[rev-vdW-DF2] HCOO on I/Mo(110) at an I precoverage of 5.3 atoms/nm², 1.12 nm² surface supercell: adsorbate net charge from Bader charge analysis = -0.73 e, Δφ on adsorption = -0.16 eV, wavenumber of the stiffest harmonic adsorbate mode = 2970 cm-1
[r²SCAN] InAlP2 in P-4m2, Ta on Al's site (remark: this charge state isn't settled): QTAIM charge of the Ta atom with the defect in the -1 charge state = 1.30 e
[rev-vdW-DF2] Co(CO)₃(NO) adsorbed on (110)-oriented, Al/Co-terminated CoAl after prior adsorption of 2.2 CH₃CH(CH₂)CH₃ per nm², 0.91 nm² surface supercell (remark: an adsorbed state may be short-lived; it may split as it lands): adsorbate net charge from Bader charge analysis = -1.84 e, Δφ on adsorption = 0.59 eV, wavenumber of the stiffest harmonic adsorbate mode = 1991 cm-1
[ωB97M-V//ωB97X-D3(BJ)] the reactant complex of the gas-phase abstraction Pt(CH3)2(cod) + F → Pt(CH2)(CH3)(cod) + HF, doublet; cod: 1,5-cyclooctadiene (remark: not checked against measurements): H(298 K) − ΣH(free reactants, 298 K) = -190.9 kJ/mol